Simulation summary

According to DFT-LDA, PtFe2 (space group P-3m1) (remark: doubtful: it includes the strain energy of another functional's geometry) has a formation energy per atom of 0.1 eV per atom.

According to DFT-LDA, Ta2V2GeSi7 (space group #44) (remark: doubtful: it includes the strain energy of another functional's geometry) has a formation energy per atom of -0.4 eV per atom.

According to GGA-PBEsol, Ba2RuNbO6 (space group #225) (remark: doubtful: it includes the strain energy of another functional's geometry) has a formation energy per atom of -2.5 eV per atom.

According to GGA-PBE, ZrHf2O6 (space group #21) has a formation energy per atom of -3.3 eV per atom.

At the GGA-PBE level, Cs2CrCl4 (space group #139) (remark: doubtful: it includes the strain energy of another functional's geometry) shows a formation energy per atom of -1.6 eV per atom.

At the GGA-PBE level, TiWN (space group P31m) shows a formation energy per atom of -0.9 eV per atom.

At the PBE+D3(BJ) level, PbBi4Te7 (space group #164) shows a formation energy per atom of -0.3 eV per atom. In experiments on PbBi4Te7 (P-3m1), the formation enthalpy is -223 kJ/mol, or -0.193 eV/atom.

At the PBE+U level, BaYMn2O6 (space group C2/m) shows a formation energy per atom of -2.7 eV per atom.

According to WC, MgZnAl4O8 (space group #216) (remark: doubtful: it includes the strain energy of another functional's geometry) has a formation energy per atom of -2.9 eV per atom.

At the r²SCAN level, Hf4Zr2SiGeO16 (space group #115) shows a formation energy per atom of -3.3 eV per atom.

At the PBE+U level, Cr5Mn5Ni2O16 (space group #8) shows a formation energy per atom of -2.1 eV per atom.

At the GGA-PBE level, PbFe2SnO6 (space group Fm-3m) (remark: doubtful: it includes the strain energy of another functional's geometry) shows a formation energy per atom of -1.1 eV per atom.

At the GGA-PBEsol level, Pb2TiZrO6 (space group #38) shows a formation energy per atom of -2.4 eV per atom.

At the GGA-PBEsol level, HfSi2 (space group Fm-3m) shows a formation energy per atom of 0.2 eV per atom.

At the SevenNet-l3i5+D3(BJ) (machine-learned potential) level, Zn3InGaO6 (space group #160) shows a formation energy per atom of -1.5 eV per atom.

At the DFT-LDA level, MoSSe (space group P63mc) shows a formation energy per atom of -0.9 eV per atom.

At the PET-OMat-S (machine-learned potential) level, PtPd3Ge4 (space group #6) shows a formation energy per atom of -0.5 eV per atom.

At the r²SCAN level, GeSb2Se4 (space group I-4m2) shows a formation energy per atom of -0.1 eV per atom.

At the PBE+D3(BJ) level, Sb2SeTe2 (space group #12) shows a formation energy per atom of -0.1 eV per atom.

At the PBEsol+D3 level, Ga4N3P (space group #187) (remark: doubtful: it includes the strain energy of another functional's geometry) shows a formation energy per atom of 0.2 eV per atom.

At the PET-OMat-S (machine-learned potential) level, MnAl (space group Pm-3m) (remark: not the ground state) shows a formation energy per atom of -0.3 eV per atom. Experimentally, MnAl (phase not stated) has a formation enthalpy of -43.4 kJ/mol.

According to DFT-LDA, K2ZnZrSe4 (space group #216) has a formation energy per atom of -0.7 eV per atom.

According to PET-OMAD-S (machine-learned potential), Ga4PN2Sb (space group #121) has a formation energy per atom of -0.1 eV per atom.

At the GGA-PBEsol level, Sc3YAl2N6 (space group Cm) shows a formation energy per atom of -1.6 eV per atom.